[DFT (r2SCAN)] Ca2 Cu1 Y1 in P4mm: mean Bader charge on calcium atoms = 0.96 e, mean Bader charge on yttrium atoms = 0.14 e, mean Bader charge on copper atoms = -2.06 e